DFT results

According to transition-state theory with Eckart tunneling on r²SCAN-D4//ωB97X-D3(BJ), the gas-phase ligand-exchange reaction NbI5 + AlH(CH3)2 → NbHI4 + Al(CH3)2I (remark: not checked against measurements; in ωB97M-V at 300 °C it's limited by collisions, so only an upper bound; overstated, as the saddle lies below the reactants) has a decadic logarithm of the reaction rate constant in cm³ per molecule per second at 100 °C in the high-pressure limit of -9.5, a decadic logarithm of the reaction rate constant in cm³ per molecule per second at 200 °C in the high-pressure limit of -9.5, a decadic logarithm of the reaction rate constant in cm³ per molecule per second at 300 °C in the high-pressure limit of -9.4 and a decadic logarithm of the reaction rate constant in cm³ per molecule per second at 400 °C in the high-pressure limit of -9.4. At the transition-state theory with Eckart tunneling on PW6B95-D3(BJ)//ωB97X-D3(BJ) level, the gas-phase abstraction SiH2Cl2 + O → SiHCl2 + OH shows a decadic logarithm of the reaction rate constant in cm³ per molecule per second at 100 °C in the high-pressure limit of -10.7, a decadic logarithm of the reaction rate constant in cm³ per molecule per second at 200 °C in the high-pressure limit of -10.8, a decadic logarithm of the reaction rate constant in cm³ per molecule per second at 300 °C in the high-pressure limit of -10.9 and a decadic logarithm of the reaction rate constant in cm³ per molecule per second at 400 °C in the high-pressure limit of -10.9. According to transition-state theory with Eckart tunneling on PBE0-D3(BJ)//ωB97X-D3(BJ), the vapor-phase conversion of IrH(CO)3 into IrH2(NH2)(CO)3 via NH3 oxidative addition (remark: the same calculation in ωB97M-V missed its lab check on rates; may be far slower at low pressure) has a decadic logarithm of the reaction rate constant in cm³ per molecule per second at 100 °C in the high-pressure limit of -30.3, a decadic logarithm of the reaction rate constant in cm³ per molecule per second at 200 °C in the high-pressure limit of -26.8, a decadic logarithm of the reaction rate constant in cm³ per molecule per second at 300 °C in the high-pressure limit of -24.5 and a decadic logarithm of the reaction rate constant in cm³ per molecule per second at 400 °C in the high-pressure limit of -22.7. At the transition-state theory with Eckart tunneling on r²SCAN-D4//ωB97X-D3(BJ) level, the gas-phase abstraction Ir(MeCp)(chd) + H → Ir(cyclo[CH2CHCHCHCHCH])(MeCp) + H2 (chd: 1,3-cyclohexadiene) (remark: not checked against measurements) shows a decadic logarithm of the reaction rate constant in cm³ per molecule per second at 100 °C in the high-pressure limit of -9.6, a decadic logarithm of the reaction rate constant in cm³ per molecule per second at 200 °C in the high-pressure limit of -9.8, a decadic logarithm of the reaction rate constant in cm³ per molecule per second at 300 °C in the high-pressure limit of -9.9 and a decadic logarithm of the reaction rate constant in cm³ per molecule per second at 400 °C in the high-pressure limit of -10.0. At the transition-state theory with Eckart tunneling on PW6B95-D3(BJ)//ωB97X-D3(BJ) level, SiCl(CH3)3 + SiH2 → CH3SiH2SiCl(CH3)CH3 (insertion, gas phase) (remark: the same calculation in ωB97M-V missed its lab check on rates; may be far slower at low pressure) shows a decadic logarithm of the reaction rate constant in cm³ per molecule per second at 100 °C in the high-pressure limit of -17.0, a decadic logarithm of the reaction rate constant in cm³ per molecule per second at 200 °C in the high-pressure limit of -16.4, a decadic logarithm of the reaction rate constant in cm³ per molecule per second at 300 °C in the high-pressure limit of -16.0 and a decadic logarithm of the reaction rate constant in cm³ per molecule per second at 400 °C in the high-pressure limit of -15.7. According to transition-state theory with Eckart tunneling on ωB97M-V//ωB97X-D3(BJ), the gas-phase abstraction Ta((CH3)3CN)(N(CH3)2)3 + H → Ta((CH3)3CN)(CH3NCH2)(N(CH3)2)2 + H2 (remark: not checked against measurements) has a decadic logarithm of the reaction rate constant in cm³ per molecule per second at 100 °C in the high-pressure limit of -12.5, a decadic logarithm of the reaction rate constant in cm³ per molecule per second at 200 °C in the high-pressure limit of -12.0, a decadic logarithm of the reaction rate constant in cm³ per molecule per second at 300 °C in the high-pressure limit of -11.7 and a decadic logarithm of the reaction rate constant in cm³ per molecule per second at 400 °C in the high-pressure limit of -11.4. At the transition-state theory with Eckart tunneling on PBE0-D3(BJ)//ωB97X-D3(BJ) level, the gas-phase reaction Hf(N(CH3)2)3Cp + Si(OH)(NH2)3 → Hf(OSi(NH2)3)(N(CH3)2)3 + CpH (second reactant: a molecular model of a silanol on nitride; surface modeled: silicon nitride) (remark: not checked against measurements; another of the model's groups binds in the highest saddle, which may lie too low) shows a decadic logarithm of the reaction rate constant in cm³ per molecule per second at 100 °C in the high-pressure limit of -19.1, a decadic logarithm of the reaction rate constant in cm³ per molecule per second at 200 °C in the high-pressure limit of -18.8, a decadic logarithm of the reaction rate constant in cm³ per molecule per second at 300 °C in the high-pressure limit of -18.5 and a decadic logarithm of the reaction rate constant in cm³ per molecule per second at 400 °C in the high-pressure limit of -18.3. At the transition-state theory with Eckart tunneling on r²SCAN-D4//ωB97X-D3(BJ) level, the gas-phase reaction RuCp2 + SiCl(OSiH3)3 → RuCpCl + Si(OSiH3)3(cyclo[CHCHCHCHCH]) (second reactant: a molecular model of a chloride; surface modeled: silica) (remark: not checked against measurements) shows a decadic logarithm of the reaction rate constant in cm³ per molecule per second at 100 °C in the high-pressure limit of -47.0, a decadic logarithm of the reaction rate constant in cm³ per molecule per second at 200 °C in the high-pressure limit of -40.6, a decadic logarithm of the reaction rate constant in cm³ per molecule per second at 300 °C in the high-pressure limit of -36.3 and a decadic logarithm of the reaction rate constant in cm³ per molecule per second at 400 °C in the high-pressure limit of -33.3. According to transition-state theory with Eckart tunneling on PW6B95-D3(BJ)//ωB97X-D3(BJ), the gas-phase insertion Pt(MeCp)(CH3)3 + SiH2 → Pt(SiH2CH3)(MeCp)(CH3)2 (remark: the same calculation in ωB97M-V missed its lab check on rates; a lower saddle may exist; may be far slower at low pressure) has a decadic logarithm of the reaction rate constant in cm³ per molecule per second at 100 °C in the high-pressure limit of -14.1, a decadic logarithm of the reaction rate constant in cm³ per molecule per second at 200 °C in the high-pressure limit of -14.2, a decadic logarithm of the reaction rate constant in cm³ per molecule per second at 300 °C in the high-pressure limit of -14.3 and a decadic logarithm of the reaction rate constant in cm³ per molecule per second at 400 °C in the high-pressure limit of -14.3. According to transition-state theory with Eckart tunneling on PBE0-D3(BJ)//ωB97X-D3(BJ), the gas-phase ligand exchange MoO2Br2 + SiCl4 → MoO2BrCl + SiBrCl3 (remark: not checked against measurements) has a decadic logarithm of the reaction rate constant in cm³ per molecule per second at 100 °C in the high-pressure limit of -32.3, a decadic logarithm of the reaction rate constant in cm³ per molecule per second at 200 °C in the high-pressure limit of -28.6, a decadic logarithm of the reaction rate constant in cm³ per molecule per second at 300 °C in the high-pressure limit of -26.2 and a decadic logarithm of the reaction rate constant in cm³ per molecule per second at 400 °C in the high-pressure limit of -24.5. At the transition-state theory with Eckart tunneling on ωB97M-V//ωB97X-D3(BJ) level, the gas-phase proton-transfer reaction BBr3 + HCl → BBr2Cl + HBr (remark: this method missed its lab check on rates) shows a decadic logarithm of the reaction rate constant in cm³ per molecule per second at 100 °C in the high-pressure limit of -24.9, a decadic logarithm of the reaction rate constant in cm³ per molecule per second at 200 °C in the high-pressure limit of -22.3, a decadic logarithm of the reaction rate constant in cm³ per molecule per second at 300 °C in the high-pressure limit of -20.6 and a decadic logarithm of the reaction rate constant in cm³ per molecule per second at 400 °C in the high-pressure limit of -19.4. At the transition-state theory with Eckart tunneling on PW6B95-D3(BJ)//ωB97X-D3(BJ) level, the gas-phase protolysis RuCp2 + N2H4 → Ru(NH2NH)Cp + CpH (remark: the same calculation in ωB97M-V missed its lab check on rates; part of the path wasn't followed, so the barrier may be higher) shows a decadic logarithm of the reaction rate constant in cm³ per molecule per second at 100 °C in the high-pressure limit of -42.2, a decadic logarithm of the reaction rate constant in cm³ per molecule per second at 200 °C in the high-pressure limit of -36.2, a decadic logarithm of the reaction rate constant in cm³ per molecule per second at 300 °C in the high-pressure limit of -32.2 and a decadic logarithm of the reaction rate constant in cm³ per molecule per second at 400 °C in the high-pressure limit of -29.4. According to transition-state theory with Eckart tunneling on ωB97M-V//ωB97X-D3(BJ), SiH3N(CH3)2 + SiCl2 → CH3N(CH3)SiH2SiHCl2 (insertion, gas phase) (remark: this method missed its lab check on rates; may be far slower at low pressure) has a decadic logarithm of the reaction rate constant in cm³ per molecule per second at 100 °C in the high-pressure limit of -21.1, a decadic logarithm of the reaction rate constant in cm³ per molecule per second at 200 °C in the high-pressure limit of -19.8, a decadic logarithm of the reaction rate constant in cm³ per molecule per second at 300 °C in the high-pressure limit of -19.0 and a decadic logarithm of the reaction rate constant in cm³ per molecule per second at 400 °C in the high-pressure limit of -18.4. According to transition-state theory with Eckart tunneling on PBE0-D3(BJ)//ωB97X-D3(BJ), the gas-phase addition reaction Ru[C(CH2)3](CO)2 + Si2H6 → Ru(SiH3)2[C(CH2)3](CO)2 (tmm: trimethylenemethane) (remark: the same calculation in ωB97M-V missed its lab check on rates; overstated, as the saddle lies below the reactants; may be far slower at low pressure) has a decadic logarithm of the reaction rate constant in cm³ per molecule per second at 100 °C in the high-pressure limit of -11.4, a decadic logarithm of the reaction rate constant in cm³ per molecule per second at 200 °C in the high-pressure limit of -12.2, a decadic logarithm of the reaction rate constant in cm³ per molecule per second at 300 °C in the high-pressure limit of -12.6 and a decadic logarithm of the reaction rate constant in cm³ per molecule per second at 400 °C in the high-pressure limit of -12.9. At the transition-state theory with Eckart tunneling on CCSD(T)//ωB97X-D3(BJ) level, the gas-phase proton-transfer reaction SiH3N(CH3)2 + N2H4 → SiH3NHNH2 + HN(CH3)2 (remark: the same calculation in ωB97M-V missed its lab check on rates) shows a decadic logarithm of the reaction rate constant in cm³ per molecule per second at 100 °C in the high-pressure limit of -28.3, a decadic logarithm of the reaction rate constant in cm³ per molecule per second at 200 °C in the high-pressure limit of -25.6, a decadic logarithm of the reaction rate constant in cm³ per molecule per second at 300 °C in the high-pressure limit of -23.7 and a decadic logarithm of the reaction rate constant in cm³ per molecule per second at 400 °C in the high-pressure limit of -22.4. At the transition-state theory with Eckart tunneling on PBE0-D3(BJ)//ωB97X-D3(BJ) level, the gas-phase proton-transfer reaction GeH4 + CH3OH → GeH3OCH3 + H2 (remark: the same calculation in ωB97M-V missed its lab check on rates) shows a decadic logarithm of the reaction rate constant in cm³ per molecule per second at 100 °C in the high-pressure limit of -35.6, a decadic logarithm of the reaction rate constant in cm³ per molecule per second at 200 °C in the high-pressure limit of -30.8, a decadic logarithm of the reaction rate constant in cm³ per molecule per second at 300 °C in the high-pressure limit of -27.6 and a decadic logarithm of the reaction rate constant in cm³ per molecule per second at 400 °C in the high-pressure limit of -25.3. According to transition-state theory with Eckart tunneling on r²SCAN-D4//ωB97X-D3(BJ), the gas-phase proton-transfer reaction NbBr5 + N2H4 → Nb(NH2NH)Br4 + HBr (remark: the same calculation in ωB97M-V missed its lab check on rates; overstated, as the saddle lies below the reactants) has a decadic logarithm of the reaction rate constant in cm³ per molecule per second at 100 °C in the high-pressure limit of -10.8, a decadic logarithm of the reaction rate constant in cm³ per molecule per second at 200 °C in the high-pressure limit of -11.8, a decadic logarithm of the reaction rate constant in cm³ per molecule per second at 300 °C in the high-pressure limit of -12.5 and a decadic logarithm of the reaction rate constant in cm³ per molecule per second at 400 °C in the high-pressure limit of -12.9. At the transition-state theory with Eckart tunneling on PBE0-D3(BJ)//ωB97X-D3(BJ) level, the gas-phase proton-transfer reaction In(CH3)3 + CH3OH → In(CH3O)(CH3)2 + CH4 (remark: the same calculation in ωB97M-V missed its lab check on rates) shows a decadic logarithm of the reaction rate constant in cm³ per molecule per second at 100 °C in the high-pressure limit of -18.1, a decadic logarithm of the reaction rate constant in cm³ per molecule per second at 200 °C in the high-pressure limit of -17.4, a decadic logarithm of the reaction rate constant in cm³ per molecule per second at 300 °C in the high-pressure limit of -16.9 and a decadic logarithm of the reaction rate constant in cm³ per molecule per second at 400 °C in the high-pressure limit of -16.4. At the transition-state theory with Eckart tunneling on ωB97M-V//ωB97X-D3(BJ) level, the gas-phase reaction MoCl5 + Si(OH)2(OSiH3)2 → Mo(OSi(OH)(OSiH3)2)Cl4 + HCl (second reactant: a molecular model of a geminal silanol; surface modeled: silica) (remark: not checked against measurements) shows a decadic logarithm of the reaction rate constant in cm³ per molecule per second at 100 °C in the high-pressure limit of -16.8, a decadic logarithm of the reaction rate constant in cm³ per molecule per second at 200 °C in the high-pressure limit of -16.8, a decadic logarithm of the reaction rate constant in cm³ per molecule per second at 300 °C in the high-pressure limit of -16.8 and a decadic logarithm of the reaction rate constant in cm³ per molecule per second at 400 °C in the high-pressure limit of -16.8. According to transition-state theory with Eckart tunneling on PW6B95-D3(BJ)//ωB97X-D3(BJ), the gas-phase ligand exchange Ni(CH2CHCH2)2 + AlH3 → NiH(CH2CHCH2) + AlH2(CH2CHCH2) (remark: not checked against measurements; in ωB97M-V at 300 °C it's limited by the products' separation, so only an upper bound; overstated, as the saddle lies below the reactants; the pair may be trapped as a complex) has a decadic logarithm of the reaction rate constant in cm³ per molecule per second at 100 °C in the high-pressure limit of -22.4, a decadic logarithm of the reaction rate constant in cm³ per molecule per second at 200 °C in the high-pressure limit of -19.1, a decadic logarithm of the reaction rate constant in cm³ per molecule per second at 300 °C in the high-pressure limit of -16.9 and a decadic logarithm of the reaction rate constant in cm³ per molecule per second at 400 °C in the high-pressure limit of -15.3. At the transition-state theory with Eckart tunneling on r²SCAN-D4//ωB97X-D3(BJ) level, the gas-phase reaction CoCp(CO)2 + Si(OH)(NH2)3 → Co(OSi(NH2)3)(CO)2 + CpH (second reactant: a molecular model of a silanol on nitride; surface modeled: silicon nitride) (remark: not checked against measurements; another of the model's groups binds in the highest saddle, which may lie too low; needs a change of spin, so may be far slower) shows a base-10 logarithm of the bimolecular rate constant in cm³ molecule⁻¹ s⁻¹ for the triplet path at 100 °C in the high-pressure limit of -30.0, a base-10 logarithm of the bimolecular rate constant in cm³ molecule⁻¹ s⁻¹ for the triplet path at 200 °C in the high-pressure limit of -26.9, a base-10 logarithm of the bimolecular rate constant in cm³ molecule⁻¹ s⁻¹ for the triplet path at 300 °C in the high-pressure limit of -24.8 and a base-10 logarithm of the bimolecular rate constant in cm³ molecule⁻¹ s⁻¹ for the triplet path at 400 °C in the high-pressure limit of -23.3. At the transition-state theory with Eckart tunneling on PBE0-D3(BJ)//ωB97X-D3(BJ) level, the gas-phase protolysis Ir(C2H4)2Cp + HI → Ir(C2H4)2I + CpH (remark: the same calculation in ωB97M-V missed its lab check on rates) shows a decadic logarithm of the reaction rate constant in cm³ per molecule per second at 100 °C in the high-pressure limit of -27.0, a decadic logarithm of the reaction rate constant in cm³ per molecule per second at 200 °C in the high-pressure limit of -24.3, a decadic logarithm of the reaction rate constant in cm³ per molecule per second at 300 °C in the high-pressure limit of -22.5 and a decadic logarithm of the reaction rate constant in cm³ per molecule per second at 400 °C in the high-pressure limit of -21.2. According to transition-state theory with Eckart tunneling on PW6B95-D3(BJ)//ωB97X-D3(BJ), the gas-phase ligand exchange Sn(CH3)4 + AlH3 → SnH(CH3)3 + AlH2(CH3) (remark: not checked against measurements) has a decadic logarithm of the reaction rate constant in cm³ per molecule per second at 100 °C in the high-pressure limit of -15.7, a decadic logarithm of the reaction rate constant in cm³ per molecule per second at 200 °C in the high-pressure limit of -15.2, a decadic logarithm of the reaction rate constant in cm³ per molecule per second at 300 °C in the high-pressure limit of -14.8 and a decadic logarithm of the reaction rate constant in cm³ per molecule per second at 400 °C in the high-pressure limit of -14.6. At the transition-state theory with Eckart tunneling on CCSD(T)//ωB97X-D3(BJ) level, the gas-phase addition of Si2H6 to WO2Cl2 to form WO(SiH3O)(SiH3)Cl2 (remark: not checked against measurements; may be far slower at low pressure; its basis overbinds saddles with such heavy atoms, so the barrier is probably too low) shows a decadic logarithm of the reaction rate constant in cm³ per molecule per second at 100 °C in the high-pressure limit of -32.1, a decadic logarithm of the reaction rate constant in cm³ per molecule per second at 200 °C in the high-pressure limit of -28.5, a decadic logarithm of the reaction rate constant in cm³ per molecule per second at 300 °C in the high-pressure limit of -26.1 and a decadic logarithm of the reaction rate constant in cm³ per molecule per second at 400 °C in the high-pressure limit of -24.4. At the transition-state theory with Eckart tunneling on r²SCAN-D4//ωB97X-D3(BJ) level, the gas-phase reaction Hf(CH3O)(MeCp)2(CH3) + Si(NH2)4 → Hf(NHSi(NH2)3)(CH3O)(MeCp)(CH3) + MeCpH (second reactant: a molecular model of an amino group; surface modeled: silicon nitride; MeCpH: 1-methylcyclopentadiene) (remark: not checked against measurements; another of the model's groups binds in the highest saddle, which may lie too low) shows a decadic logarithm of the reaction rate constant in cm³ per molecule per second at 100 °C in the high-pressure limit of -25.8, a decadic logarithm of the reaction rate constant in cm³ per molecule per second at 200 °C in the high-pressure limit of -24.0, a decadic logarithm of the reaction rate constant in cm³ per molecule per second at 300 °C in the high-pressure limit of -22.8 and a decadic logarithm of the reaction rate constant in cm³ per molecule per second at 400 °C in the high-pressure limit of -21.8. At the transition-state theory with Eckart tunneling on PW6B95-D3(BJ)//ωB97X-D3(BJ) level, the gas-phase silylation MoCp(CO)2(NO) + SiH4 → Mo(SiH3)(CO)2(NO) + CpH (remark: not checked against measurements) shows a decadic logarithm of the reaction rate constant in cm³ per molecule per second at 100 °C in the high-pressure limit of -46.3, a decadic logarithm of the reaction rate constant in cm³ per molecule per second at 200 °C in the high-pressure limit of -39.3, a decadic logarithm of the reaction rate constant in cm³ per molecule per second at 300 °C in the high-pressure limit of -34.8 and a decadic logarithm of the reaction rate constant in cm³ per molecule per second at 400 °C in the high-pressure limit of -31.5. At the transition-state theory with Eckart tunneling on ωB97M-V//ωB97X-D3(BJ) level, the gas-phase ligand-exchange reaction ZnCl2 + Si2H6 → ZnHCl + SiH3SiH2Cl (remark: not checked against measurements) shows a decadic logarithm of the reaction rate constant in cm³ per molecule per second at 100 °C in the high-pressure limit of -26.5, a decadic logarithm of the reaction rate constant in cm³ per molecule per second at 200 °C in the high-pressure limit of -23.7, a decadic logarithm of the reaction rate constant in cm³ per molecule per second at 300 °C in the high-pressure limit of -21.9 and a decadic logarithm of the reaction rate constant in cm³ per molecule per second at 400 °C in the high-pressure limit of -20.6. According to transition-state theory with Eckart tunneling on PW6B95-D3(BJ)//ωB97X-D3(BJ), the gas-phase reaction Si(CH3)3(N(CH3)2) + SiF(OSiH3)3 → SiF(CH3)3 + Si(OSiH3)3(N(CH3)2) (second reactant: a molecular model of a fluoride; surface modeled: silica) (remark: not checked against measurements) has a decadic logarithm of the reaction rate constant in cm³ per molecule per second at 100 °C in the high-pressure limit of -28.5, a decadic logarithm of the reaction rate constant in cm³ per molecule per second at 200 °C in the high-pressure limit of -26.3, a decadic logarithm of the reaction rate constant in cm³ per molecule per second at 300 °C in the high-pressure limit of -24.8 and a decadic logarithm of the reaction rate constant in cm³ per molecule per second at 400 °C in the high-pressure limit of -23.7. According to transition-state theory with Eckart tunneling on PBE0-D3(BJ)//ωB97X-D3(BJ), the gas-phase reaction Zr(N(CH3)2)4 + SiH3NHSiH3 → Zr(N(SiH3)2)(N(CH3)2)3 + HN(CH3)2 (second reactant: a molecular model of an imide bridge; surface modeled: silicon nitride) (remark: not checked against measurements; overstated, as the saddle lies below the reactants) has a decadic logarithm of the reaction rate constant in cm³ per molecule per second at 100 °C in the high-pressure limit of -15.1, a decadic logarithm of the reaction rate constant in cm³ per molecule per second at 200 °C in the high-pressure limit of -15.3, a decadic logarithm of the reaction rate constant in cm³ per molecule per second at 300 °C in the high-pressure limit of -15.4 and a decadic logarithm of the reaction rate constant in cm³ per molecule per second at 400 °C in the high-pressure limit of -15.4. According to transition-state theory with Eckart tunneling on PBE0-D3(BJ)//ωB97X-D3(BJ), the gas-phase reaction MoCl5 + cyclo[OSiH2OSiH2OSiH2OSiH2] → Mo(OSiH2OSiH2OSiH2OSiH2Cl)Cl4 (second reactant: a molecular model of a siloxane ring of four Si; surface modeled: silica) (remark: not checked against measurements) has a decadic logarithm of the reaction rate constant in cm³ per molecule per second at 100 °C in the high-pressure limit of -23.1, a decadic logarithm of the reaction rate constant in cm³ per molecule per second at 200 °C in the high-pressure limit of -21.7, a decadic logarithm of the reaction rate constant in cm³ per molecule per second at 300 °C in the high-pressure limit of -20.7 and a decadic logarithm of the reaction rate constant in cm³ per molecule per second at 400 °C in the high-pressure limit of -20.0. According to transition-state theory with Eckart tunneling on r²SCAN-D4//ωB97X-D3(BJ), the gas-phase silylation Cu(acac)2 + SiH4 → Cu(SiH3)(acac) + Hacac (Hacac: acetylacetone (enol), acac: acetylacetonate) (remark: not checked against measurements) has a decadic logarithm of the reaction rate constant in cm³ per molecule per second at 100 °C in the high-pressure limit of -29.7, a decadic logarithm of the reaction rate constant in cm³ per molecule per second at 200 °C in the high-pressure limit of -26.0, a decadic logarithm of the reaction rate constant in cm³ per molecule per second at 300 °C in the high-pressure limit of -23.6 and a decadic logarithm of the reaction rate constant in cm³ per molecule per second at 400 °C in the high-pressure limit of -21.8. At the transition-state theory with Eckart tunneling on PBE0-D3(BJ)//ωB97X-D3(BJ) level, the gas-phase ligand exchange Pt(acac)2 + AlCl3 → Pt(acac)Cl + Al(acac)Cl2 (acac: acetylacetonate) (remark: not checked against measurements; the pair may be trapped as a complex) shows a decadic logarithm of the reaction rate constant in cm³ per molecule per second at 100 °C in the high-pressure limit of -18.2, a decadic logarithm of the reaction rate constant in cm³ per molecule per second at 200 °C in the high-pressure limit of -17.6, a decadic logarithm of the reaction rate constant in cm³ per molecule per second at 300 °C in the high-pressure limit of -17.1 and a decadic logarithm of the reaction rate constant in cm³ per molecule per second at 400 °C in the high-pressure limit of -16.8.